First-principles data

When La3BiO3 [C2/c] is calculated with r²SCAN, the bulk modulus is 59 GPa.
When Rb16PdGe7Cl46 [I4/mmm] is calculated with r2SCAN+rVV10, the bulk modulus is 18 GPa.
We ran r²SCAN on Ti2Ni2In [P4/mbm] and found that its bulk modulus is 151 GPa.
When HgZn4Te5 [P21] is calculated with r2SCAN+rVV10, the bulk modulus is 50 GPa.
We ran r²SCAN on Sr2Bi2ZnTi3O12 [Cm] and found that its bulk modulus is 68 GPa.
When YZnSn [P63/mmc] is calculated with r²SCAN, the bulk modulus is 71 GPa.
We ran r²SCAN on PtGeIr2S4 [Cc] and found that its bulk modulus is 157 GPa.
When ThNiSi [P63/mmc] is calculated with r²SCAN, the bulk modulus is 128 GPa.
When Na2TlW2Mo2O12 [P-4m2] is calculated with r²SCAN, the bulk modulus is 218 GPa.
When TiAuAl [P63/mmc] is calculated with r²SCAN, the bulk modulus is 137 GPa.
When ZrWO4 [I41/amd] is calculated with r2SCAN+U, the bulk modulus is 279 GPa.
When Os2B [P63/mmc] is calculated with r²SCAN, the bulk modulus is 387 GPa.
We ran r²SCAN on In4Ga3Al3O12N2 [P-6m2] and found that its bulk modulus is 201 GPa.
We ran r2SCAN+U on PrVO4 [I41/amd] and found that its bulk modulus is 124 GPa.
We ran r²SCAN on LiPdH3 [R-3c] and found that its bulk modulus is 66 GPa.
We ran r2SCAN+rVV10 on Li3Ag3PbBr8 [R3m] and found that its bulk modulus is 32 GPa.
When Ba3Pd2S [Pmmn] is calculated with r²SCAN, the bulk modulus is 35 GPa.
We ran r2SCAN+U on VO(AsO4) [Cc] and found that its bulk modulus is 53 GPa.
When Ba4PdAs2 [R-3m] is calculated with r2SCAN+rVV10, the bulk modulus is 34 GPa.
When Ge4Mo3N9 [P63/mmc] is calculated with r²SCAN, the bulk modulus is 107 GPa.
When V2O5 (Pmmn) is measured, the bulk modulus is 50 GPa. We ran r²SCAN on V2O5 (vanadium pentoxide) [P4/nmm] and found that its bulk modulus is 54 GPa.
When L10 PdZn [P4/mmm] is calculated with r²SCAN, the bulk modulus is 162 GPa.
We ran r²SCAN on CuSbSe [Pmn21] and found that its bulk modulus is 73 GPa.
We ran r²SCAN on AlS (aluminum monosulfide) [P-3m1] and found that its bulk modulus is 23 GPa.
We ran r2SCAN+D4 on Mo5P4Te2 [R3m] and found that its bulk modulus is 88 GPa.
When Au2In3 [P63/mmc] is calculated with r²SCAN, the bulk modulus is 77 GPa.
When SmAgBi2 [P4/nmm] is calculated with r²SCAN, the bulk modulus is 63 GPa.
We ran r²SCAN on LiNi4H5 [I4/m] and found that its bulk modulus is 161 GPa.
We ran r2SCAN+rVV10 on HgGa2Si6S2 [P-3m1] and found that its bulk modulus is 44 GPa.
When Ba2CeS4 [Pbam] is calculated with r2SCAN+rVV10, the bulk modulus is 49 GPa.
We ran r2SCAN+rVV10 on HgGa2Si6Se2 [P-3m1] and found that its bulk modulus is 43 GPa.
When As2TeS2 [Pnn2] is calculated with r2SCAN+rVV10, the bulk modulus is 19 GPa.